Calculated properties

Formula  Case  Method  Remark  Nuclear quadrupole coupling constant C_Q of ⁴⁷Ti [MHz]
rutile (TiO₂)  Al–F complex (Al(Ti)–F(O)), charge -1, spin 1/2, about C1 symmetry, nucleus: Ti with 6 O at 1.98 to 2.04 Å, with the most spin  PBEsol on HSE06 geometries  not checked against measurements  9.16
wurtzite AlN  Si–Ti complex (Si(Al)–Ti(Al)), charge 0, spin 1, about C1 symmetry, nucleus: Ti with 4 N at 2.06 to 2.18 Å, part of the defect and with the most spin  r2SCAN on HSE06 geometries  not checked against measurements  -11.2